Computed values

HCOOH* → COOH* + H* on Ru(10-15) with 2.4 Me-amd per nm², 1.69 nm² cell, Me-amd: N,N'-dimethylacetamidinate | RPBE//rev-vdW-DF2 (remark: any barrier to entering the layer is left out; no saddle, as the path falls straight to the products) | apparent barrier along the proposed path, referenced to the gas-phase reactant: 0.49 eV
reaction Si2H6* → 2 SiH3* on Ni/Si-terminated NiSi(111) precovered with 1.9 (EtCp) per nm², cell cross-section 1.54 nm^2 | rev-vdW-DF2 (remark: this method missed its lab check on clean surfaces' barriers; the barrier may be far too high, as the top wasn't joined to the reactant; any barrier to entering the layer is left out; no saddle, as the path falls straight to the products) | apparent barrier along the proposed path, referenced to the gas-phase reactant: -0.01 eV
Mo(C6H6)2(ads) → Mo(C6H6)(ads) + C6H6(ads) on H-covered Mo(321), initial H coverage 10.8 atoms nm⁻², cell cross-section 1.67 nm^2 | r2SCAN+rVV10//rev-vdW-DF2 (remark: the same calculation in rev-vdW-DF2 missed its lab check on clean surfaces' barriers; no saddle, and the path may rise further) | apparent barrier along the proposed path, referenced to the gas-phase reactant: -3.37 eV
reaction AlCl3* → AlCl2* + Cl* on Al-terminated γ-TiAl(110) precovered with 3.7 CH3CH(CH3)O per nm², cell cross-section 1.37 nm^2 | optB88-vdW//rev-vdW-DF2 (remark: the same calculation in rev-vdW-DF2 missed its lab check on clean surfaces' barriers; the layer rearranges into a higher form than its reference, and a lower one may exist; the search may have missed a lower arrangement of the layer; any barrier to entering the layer is left out; no saddle, as the path falls straight to the products) | apparent barrier along the proposed path, referenced to the gas-phase reactant: -1.69 eV